DFT results

orthorhombic In3BP3As (Amm2, orthorhombic) was studied in HSE, where its average electron effective mass equals 0.11 m0.
triclinic C8H10N2O6 (P1, triclinic) (at 3 GPa) was studied in rVV10 (remark: doubtful), where its average electron effective mass equals 3.91 m0.
SnGe3O8 (C2/m) was studied in DFT-LDA, where its average electron effective mass equals 0.23 m0.
CO2 (Pbcn) (at 6 GPa) was studied in rVV10, where its average electron effective mass equals 0.87 m0.